r2SCAN meta-GGA predicts that Ir1 Ta1 Ti2 (110) (P4/mmm) (8.7 Å thin film) has a surface energy per unit area of 2.27 J m⁻².
HSE06 hybrid DFT predicts that Ni1 Ru4 Si5 (100) (C2/m) (17.6 Å thin film) (remark: doubtful: it includes the strain energy of another functional's geometry) has a surface energy per unit area of 1.62 J m⁻².
r2SCAN meta-GGA gives Ga2 Hg1 Po4 (101) (I-42m) (16.5 Å thin film) a surface energy per unit area of 0.32 J m⁻².
HSE06 hybrid DFT predicts that alpha-Na3SbS4 (001) (10.8 Å thin film) has a surface energy per unit area of 0.23 J m⁻².